{"compound": "Nb2TaWC2", "space_group": "P3m1", "method": "DFT (r2SCAN)", "density [g/cm³]": 11.71, "mean distance to the nearest neighbour [Å]": 2.167, "lattice constant a [Å]": 3.111, "lattice constant c [Å]": 9.727, "mean distance from the W site to its 3 nearest neighbours [Å]": 2.132}
{"compound": "PbHg4Se5", "space_group": "I-4m2", "method": "DFT-PBEsol", "density [g/cm³]": 7.608, "mean distance to the nearest neighbour [Å]": 2.687, "lattice constant a [Å]": 4.407, "lattice constant c [Å]": 31.56, "mean distance from the Pb site to its 4 nearest neighbours [Å]": 2.923}
{"compound": "InGa5P3Bi3", "space_group": "P3m1", "method": "DFT (r2SCAN)", "density [g/cm³]": 6.123, "mean distance to the nearest neighbour [Å]": 2.507, "lattice constant a [Å]": 4.195, "lattice constant c [Å]": 21.06, "mean distance from the Bi site to its 4 nearest neighbours [Å]": 2.716}
{"compound": "Mg2C", "space_group": "Fm-3m", "system": "-1.5% biaxial strain in the (001) plane", "method": "DFT (r2SCAN)", "density [g/cm³]": 2.603, "mean distance to the nearest neighbour [Å]": 2.324, "shortest distance from C to its first shell of neighbours [Å]": 2.324, "longest distance from C to its first shell of neighbours [Å]": 2.324, "strain normal to the (001) plane [%]": -0.013, "measured": "unstrained Mg2C (cubic, Fm-3m): density = 2.503 g/cm³"}
{"compound": "Hg8SeTe7", "space_group": "P3m1", "method": "DFT (r2SCAN)", "density [g/cm³]": 7.684, "mean distance to the nearest neighbour [Å]": 2.815, "lattice constant a [Å]": 4.611, "lattice constant c [Å]": 30.25, "mean distance from the Hg site to its 4 nearest neighbours [Å]": 2.828}
{"compound": "Mg3Er", "space_group": "Fm-3m", "method": "DFT-PBEsol", "density [g/cm³]": 4.107, "mean distance to the nearest neighbour [Å]": 3.159, "lattice constant a [Å]": 7.296, "mean distance from the Er site to its 8 nearest neighbours [Å]": 3.159}
{"compound": "Ac4SeS3Br4", "space_group": "I-42m", "method": "DFT (r2SCAN)", "density [g/cm³]": 5.928, "mean distance to the nearest neighbour [Å]": 3.098, "lattice constant a [Å]": 7.300, "lattice constant c [Å]": 14.75, "mean distance from S to its 4 nearest neighbours [Å]": 2.981, "mean distance from Se to its 4 nearest neighbours [Å]": 3.042}
{"compound": "BiCdNa", "space_group": "F-43m", "method": "DFT (r2SCAN)", "density [g/cm³]": 6.402, "mean distance to the nearest neighbour [Å]": 3.073, "lattice constant a [Å]": 7.096, "mean distance from the Bi site to its 8 nearest neighbours [Å]": 3.073}